| compound | space group | system | method | remark | result |
|---|---|---|---|---|---|
| LuRh3B2 | P6/mmm | averaged over orientations, single crystal with fully diffuse surfaces | r²SCAN + spin-orbit coupling + a Boltzmann size-effect model | not checked against measurements; its bulk resistivity comes from a calculation that missed its lab check | ρ_film (5 nm, 295 K) 97.4 μΩ cm; ρ_film (10 nm, 295 K) 81.6 μΩ cm; ρ_film (20 nm, 295 K) 73.6 μΩ cm; ρ_film (50 nm, 295 K) 69.0 μΩ cm |
| reaction Rh(Me-amd)(CO)2* → Rh(CO)2* + Me-amd* on Rh(111) | - | Me-amd: N,N'-dimethylacetamidinate | r²SCAN+rVV10//rev-vdW-DF2 | the same calculation in rev-vdW-DF2 missed its lab check; the slab's lower magnetic state isn't used | ETS − EIS, with the adsorbed reactant as initial state 0.30 eV; ETS − E(gas-phase reactant) -3.93 eV |
| cubic nickel monoaluminide (NiAl) | Pm-3m | bound O–vacancy pair, with the vacancy on the Ni site, | PBEsol on rescaled r²SCAN geometries | not checked against measurements | common logarithm of the vacancy content per matrix atom that puts half of the O in O–vacancy complexes at 100 °C -20.1; common logarithm of the vacancy content per matrix atom that puts half of the O in O–vacancy complexes at 400 °C -11.0; common logarithm of the vacancy content per matrix atom that puts half of the O in O–vacancy complexes at 800 °C -6.8 |
| NbAs | I41md | free-standing 1.02 nm diameter [100] nanowire, 16 atoms per repeat, as Nb8As8 | DFT (r2SCAN) | partly reconstructed from the ideal cut; magnetic here, unlike the bulk, perhaps spuriously | largest local magnetic moment on any atom 1.06 Bohr magnetons; lowest signed atom-resolved magnetic moment (positive along the largest moment) -0.13 Bohr magnetons; net magnetic moment per 16-atom cell (sum of atomic moments) 1.88 Bohr magnetons |
| amorphous In-Ga-Zn oxide (In:Ga:Zn = 1:2:1) | - | In atom (bonded to 6 O; 3.74 Å from the defect) at an O vacancy (charge +2; the missing O was bonded to 3 Ga; nearest metals Ga at 2.0 Å, Ga at 2.1 Å, Ga at 2.2 Å, Zn at 2.7 Å and Zn at 3.1 Å) | DFT (r2SCAN) | not checked against measurements; a learned potential made the glass; without the cell's charged background, about 0.2 eV higher per unit of positive charge; with the core hole its sign may differ | initial-state In 1s binding energy relative to the average for indium in the defect-free film 0.07 eV; initial-state indium 1s core-electron binding energy minus that of the same atom without the defect -0.05 eV |
| CH3/Ni(111) | - | - | rev-vdW-DF2 | - | ΔZPVE on adsorption 0.09 eV; Bader charge on the adsorbate (net) -0.28 e; work function change upon adsorption at one adsorbate per 0.85 nm² -0.44 eV; top harmonic vibrational frequency of the adsorbed species 2781 cm-1 |
| wurtzite zinc oxide | P6_3mc | Mg_{Zn}–Si_{Zn} pair, charge +2 | DFT (r2SCAN) | such values missed their lab check, which had only other elements | Zn 2p ΔBE (initial state, defective minus perfect crystal, 2-atom average at 2.8 Å from the defect center) 1.10 eV; Zn 2p ΔBE (initial state, defective minus perfect crystal, 2-atom average at 2.9 Å from the defect center) 1.15 eV; Zn 2p ΔBE (initial state, defective minus perfect crystal, 2-atom average at 4.3 Å from the defect center) 0.57 eV; Zn 2p ΔBE (initial state, defective minus perfect crystal, 2-atom average at 4.6 Å from the defect center) 0.56 eV |
| Ta(CH3)* + H* → Ta* + CH4* step on the Si-terminated (10-12) facet of TaSi2 | - | - | RPBE//rev-vdW-DF2 | the saddle is only one stage's, and another may be higher; DFT didn't follow the whole path | reaction barrier referenced to the separately adsorbed reactants 0.94 eV |
| aqueous conversion of [Zr(SO3)(OH)2(H2O)4] (dodecahedral, singlet, ligand bound by 2 O) to [Zr(SO3)(OH)2(H2O)2] (octahedral, singlet, ligand bound by 2 O) | - | balanced by liquid water; ligand, in any protonation state: sulfite | LC-ωPBE-D3(BJ)/SMD//B3LYP-D4 with no outer waters | not checked against measurements | standard-state Gibbs free energy change (25 °C) -19.3 kJ/mol |
| the gas-phase dissociative ionization e⁻ + HfEt(NMe2)2 → HfEt(NMe2) + NMe2⁺ + 2 e⁻ | - | - | B2GP-PLYP-D3(BJ)//ωB97X-D3(BJ) | not checked against measurements; the spin-orbit correction may lower a closed shell slightly too much; a ground state's spin is unsure; the ion is taken intact, though it has a lower isomer | reaction threshold energy from thermochemistry at 0 K 12.69 eV |
| Zn on Al's site near the interface of amorphous Al2O3 on amorphous InGaZn4O7 | - | 0.9 Å into the amorphous Al2O3 from interface 1, at a site bonded to 4 O | hybrid DFT (HSE06) | one site in one model; shallow levels aren't counted | most stable defect charge state with the Fermi energy at the amorphous InGaZn4O7 valence-band edge 0.00 e; most stable charge state when EF lies at the CBM of a-InGaZn4O7 -1 e |
| tetragonal LaPd2Sb2 | P4/nmm | r2SCAN structure | DFT (r2SCAN) | - | ρ₀λ product along a (constant mean free path approximation) 18.3 ×10⁻¹⁶ Ω m²; product of bulk resistivity and electron mean free path for current along c, with constant mean free path 33.5 ×10⁻¹⁶ Ω m²; ρ0λ from the directionally averaged conductivity in the constant-mean-free-path approximation 21.6 ×10⁻¹⁶ Ω m² |
| amorphous mixed oxide of indium, gallium and zinc in the atomic proportions 1:4:1 | - | Ga atom (with a share of the trapped electrons; neighbours O at 1.87, 1.91 and 1.92 Å; nearest metal In at 2.67 Å; 1.65 Å from the defect) at an O vacancy (charge 0; the missing O was bonded to 1 In and 1 Ga; nearest metals Ga at 1.6 Å, In at 1.7 Å, Ga at 2.8 Å, Zn at 3.0 Å and Ga at 3.7 Å) | r²SCAN ΔSCF | not checked against measurements; a learned potential made the glass | gallium 2p core-level binding energy minus its mean value in the film without defects -0.36 eV |
| wurtzite-phase Al0.75Y0.25N(0001) layer between two copper (111) contacts held at the same potential | - | 8 cation planes thick, ordered alloy with zigzag chains of the rarer cation, fcc Cu strained to fit the film, abrupt single-domain model, at the interface that the polarization points away from | r²SCAN+rVV10 | not checked against measurements | number of contacts from film Y to electrode Cu, normalized by interface area 10.7 per nm²; minimum Y(film)–Cu(electrode) interatomic distance d_min 2.86 Å; average Y(film)–Cu(electrode) contact distance 3.13 Å |
| cubic Lu3Ni6Si2 | Im-3m | r2SCAN structure | r²SCAN + Boltzmann transport with a constant mean free path | not checked against measurements | [ρ(B) − ρ(0)]/ρ(0) (orbital, B ⊥ J, mean of three axes, Bλ = 100 T nm) 5.7 %; [ρ(B) − ρ(0)]/ρ(0) (orbital, B ⊥ J, mean of three axes, Bλ = 1000 T nm) 130 %; orbital Δρ/ρ (B ∥ I, three-axis average, Bℓ = 100 T nm) 1.4 %; orbital Δρ/ρ (B ∥ I, three-axis average, Bℓ = 1000 T nm) 13 % |
| amorphous mixed oxide of indium, gallium and zinc in the atomic proportions 3:1:2 | - | Zn atom (bonded to 4 O; 3.58 Å from the defect) at interstitial H (charge -1; as H on metal; nearest metals Ga at 1.6 Å, In at 2.2 Å, Zn at 3.2 Å, Zn at 3.3 Å and Zn at 3.3 Å) | DFT (r2SCAN) | such values missed their lab check; a learned potential made the glass; usually not the lowest form at this charge | ⁶⁷Zn quadrupole coupling C_Q (eQV_zz/h) -27.2 MHz; electric field gradient asymmetry parameter 0.34 |